WMoN2 (space group P3m1), neutral B interstitial, 32-atom cell, from the pure elements
functional: r2SCAN meta-GGA
remark: doubtful: it includes the strain energy of another functional's geometry
ΔEf: 4.41 eV

TaWS₄ (space group P6̄m2), neutral V_{S} center (next to 3 Ta), 24-atom cell, from the pure elements
functional: WC
remark: doubtful: it includes the strain energy of another functional's geometry
ΔEf: 3.22 eV

Bi₂O₂Te (bismuth oxytelluride) (space group I4/mmm), neutral Bi_{Te} center, 25-atom cell, from the pure elements
functional: PET-OMat-S (machine-learned potential)
ΔEf: 1.53 eV

Cd₅S₃SeTe (space group Cm), neutral V_{Cd} center (site 4 of 5), 30-atom cell, from the pure elements
functional: SevenNet-l3i5 (machine-learned potential)
ΔEf: 2.99 eV

TaSi₄C₅ (space group R3m), neutral Si_{C} center (site 5 of 5), 40-atom cell, from the pure elements
functional: MACE-MPA-0 (machine-learned potential)
ΔEf: 3.14 eV

Os (space group P63/mmc), neutral Os vacancy, 36-atom cell, from the pure elements
functional: PET-MAD-S 1.6 (machine-learned potential)
ΔEf: 3.13 eV

ZrTiNbN₃ (space group Imm2), neutral Zr_{Ti} center, 30-atom cell, from the pure elements
functional: PW91
remark: doubtful: it includes the strain energy of another functional's geometry
ΔEf: 0.35 eV

ScAu₃ (space group P6₃/mmc), neutral Au_{Sc} center, 24-atom cell, Au-rich
functional: MACE-MPA-0 (machine-learned potential)
ΔEf: -0.07 eV